Calculated properties

crystal, system, functional, remark, result
amorphous SiO2 with 4.1 OH/nm², "bis(ethylcyclopentadienyl)ruthenium adsorbed on a full inhibitor layer of tris(dimethylamino)(methyl)silane (bound by SiMe(NMe2)3 + H* → SiC5H15N2* + C2H7N; 1.4 per nm²), lateral cell area: 1.45 nm²", r²SCAN+rVV10, one patch of a glass that a learned potential made; the slab has a lower form, shortest H···H distance between the molecule and an inhibitor 2.11 Å; precursor Ru height above the top non-hydrogen atom of the undisturbed layer 0.2 Å; sum of the Bader net atomic charges over the adsorbed molecule 0.02 e
clean W(110) surface, "(cyclopentadienyl)tris(dimethylamido)hafnium adsorbed on a full inhibitor layer of hexanethiol (bound by HexSH → C6H13S* + ½ H2; 6.1 per nm²), less one molecule per cell,, lateral cell area: 1.48 nm²", r²SCAN+rVV10, the reference layer relaxed to a lower form, shortest H···H distance between the molecule and an inhibitor 2.07 Å; precursor Hf height above the top non-hydrogen atom of the undisturbed layer 2.5 Å; sum of the Bader net atomic charges over the adsorbed molecule 0.01 e